First-principles data

crystal, symmetry, case, method, remark, result
ScTiCu4Al2 intermetallic, "Fddd, orthorhombic", "point defect Zr_Sc, 1/4 substitution", r2SCAN, -, unit cell dimension a 8.582 angstrom; lattice constant b 8.583 angstrom; lattice parameter c 12.17 angstrom; average of the 14 shortest interatomic distances from the doping site 2.845 angstrom; per-atom volume change ΔV/V_0 0.341 %
IrRh2CoAl4 intermetallic, "R-3m, rhombohedral", "(11-20) face, 4.2-Å-thick slab", r²SCAN+rVV10, doubtful: it includes the strain energy of another functional's geometry, surface energy 2.42 J/m²
hafnium titanium vanadium nitride (Hf3Ti2VN6), "P3m1, trigonal", "point defect Vac_N^0 (site 4 of 6), 48-site supercell, all Δμ = 0 relative to the elemental phases", r2SCAN, "doubtful: the cells may be in different spin or electronic states, so their differences needn't come from the stated change", ΔE_f 2.42 eV
Ba2SbSnP, "P21/m, monoclinic", -, PET-OMat-S (machine-learned potential), doubtful: it relaxed to a cell whose proportions differ from the given one's by over 8%, volume 38.7 Å³ per atom
scandium aluminum nitride (Sc4Al3N7), "Cm, monoclinic", "point defect V_N^0 (site 5 of 7), periodic cell with 42 atoms", r2SCAN, -, average outward relaxation of the first-neighbor shell around the defect 0.060 angstrom; largest displacement magnitude among host-lattice atoms 0.110 angstrom
gamma′-Pt3Al(311) slab, -, 7.0-Å-thick slab, MACE-MPA-0 (machine-learned potential), -, surface energy 1.88 J/m²
tetrataenite (NiFe), -, "Ni-site vanadium, x_V = 12.5%", r²SCAN+rVV10, doubtful, electronic density of states near the Fermi level (within about 0.4 eV) 0.670 states/eV per atom; near-E_F spin polarization -59.48 %; total spin moment per cell 24.17 μ_B; maximum local spin moment 2.848 μ_B
Mn27Co2 intermetallic, "Cm, monoclinic", dopants on mutually distant sites, PBEsol, -, electronic density of states near the Fermi level (within about 0.4 eV) 1.282 states/eV per atom; near-E_F spin polarization 3.20 %; total spin moment per cell 5.596 μ_B; maximum local spin moment 1.886 μ_B; E_int of the pair (< 0 for attraction) -0.356 eV
Sc4AgAl3 intermetallic, "Pmmm, orthorhombic", "point defect Al_Sc^0 (next to 8 Al), periodic cell with 32 atoms", rMS-RPBEl, -, electronic density of states near the Fermi level (within about 0.4 eV) 0.619 states/eV per atom
WFePt2 intermetallic, "I4/mmm, tetragonal", "(100) face, 5.7-Å-thick slab", vdW-DF-C09, -, computed band gap 0.00 eV
RuRhGa2 intermetallic, "P4/mmm, tetragonal", "point defect Au_Rh, 1/8 substitution", r2SCAN, -, unit cell dimension a 4.228 angstrom; lattice parameter c 3.043 angstrom; average of the 8 shortest interatomic distances from the doping site 2.680 angstrom; per-atom volume change ΔV/V_0 1.104 %
lead selenide (PbSe2), "Pa-3, cubic", "(110) face, 7.6-Å-thick slab", HSE12, doubtful: it includes the strain energy of another functional's geometry, surface energy 0.35 J/m²